According to PBEsol+D3, ordered K2RbAu2Br0.5Cl0.5 (space group I-4m2) has an E_form of -0.7 eV atom⁻¹. According to HSE06, Sr2Ni3 (space group P-3m1) has an E_form of 0.0 eV atom⁻¹. According to PBEsol, Ag3WO3F3 (space group R3) has an E_form of -1.4 eV atom⁻¹. According to HSE06, Rb2YScSe2S2 (space group P2/m) has an E_form of -1.9 eV atom⁻¹. According to r2SCAN, Ge3C (space group Imm2) has an E_form of 0.4 eV atom⁻¹. According to r2SCAN, Ta4SnC2As (space group P-6m2) has an E_form of -0.5 eV atom⁻¹. At the HSE06+D3(BJ) level, WReS4 (space group P-6m2) shows an E_form of -0.7 eV atom⁻¹. According to optB88-vdW, SnSi2Ge3 (space group P3m1) has an E_form of 0.1 eV atom⁻¹. According to LDA, Ru2IrCuAl2 (space group F222) (remark: doubtful: it includes the strain energy of another functional's geometry) has an E_form of -0.1 eV atom⁻¹. According to r2SCAN, ordered In0.75Ga0.25P0.5Sb0.5 (space group C2) has an E_form of -0.3 eV atom⁻¹. According to GAM, HfTiSi (space group I4/mmm) has an E_form of -0.9 eV atom⁻¹. According to PBEsol, RbLiI2O6 (space group Pm) has an E_form of -1.0 eV atom⁻¹.